Computed values

HSE06 gives wurtzite Al0.75Sc0.25N with Mg on 18.8% of the cation sites and compensating vacancies on 6.25% of the N sites (stress-free, one quasi-random Al27Sc12Mg9N45 cell) (remark: the same calculation in r2SCAN+rVV10 missed its lab check) a kt² of 44.9 %.